Computed values

Q: What does DD-PBE0 give for H interstitial in amorphous In-W-O (In:W = 14:1) (simulation cell of 156 atoms, sample ID 6) (remark: a learned potential made the glass; not checked against measurements)?
A: The transition level below conduction band (+1/-1, between each charge's most stable site, counting only the hydride at -1) is -0.99 eV and the transition level below conduction band (+1/-1, between each charge's most stable site) is -0.73 eV.

Q: What does HISS give for F on O's site in amorphous InGaZnO4 (cooled at 270 K/ps) (at an O site originally bonded to Ga at 1.80 Å, In at 2.16 Å, In at 2.17 Å) (remark: a learned potential made the glass; not checked against measurements; one site in one model; one of its charges may have a lower form; includes a lasting rearrangement of the glass)?
A: The transition level below conduction band (+1/-1) is -0.21 eV.

Q: What does HISS give for O interstitial in amorphous In-Ga-Zn-O (In:Ga:Zn = 1:4:1) (where, in charge state 0, a peroxide bond joins an O lying 1.92 and 1.95 Å from two Ga atoms to an O lying 2.03 Å from Ga and 2.06 Å from Zn) (remark: a learned potential made the glass; not checked against measurements, and a related check on crystals missed; a single hole may be bound too weakly; one site in one model; includes a lasting rearrangement of the glass)?
A: The transition level below conduction band (0/-1) is 1.25 eV, the transition level below conduction band (-1/-2) is 2.05 eV and the transition level above valence band (-1/-2) is 1.95 eV.

Q: What does HSE06 give for substitutional Cr on the Mo site in molybdenite (MoS$_2$) (P6$_3$/mmc) (remark: less sure for a partly filled d or f shell; this method missed its lab check)?
A: The transition level below conduction band (0/-1) is 0.51 eV.